When tetragonal CaHgMo₂O₈ (001) (No. 82) is calculated with r²SCAN, the surface energy σ is 0.51 J/m2.